{"compound": "macedonite (lead titanium oxide)", "system": "Sc replacing Ti (ScTi)", "method": "DFT-r2SCAN", "remark": "this charge state isn't settled", "QTAIM charge of the Sc atom with the defect in the +1 charge state [e]": 2.10, "QTAIM charge of the Sc atom with the defect in the -1 charge state [e]": 2.06}
{"compound": "ScF3(100) at its fivefold site", "system": "top Sc atom (originally bonded to 5 F) carrying 2 NH2 (the surface has 2 F fewer), 1.62 nm² cell", "method": "r²SCAN+rVV10", "remark": "includes a rearrangement of the surface", "Bader atomic charge of Sc [e]": 2.21, "net Bader charge of all ligands [e]": -1.26, "outward displacement of the Sc atom [Å]": -0.02, "shortest Sc–surface bond length [Å]": 2.02, "CN of Sc to the surface (remaining bonds, excluding ligands)": 4}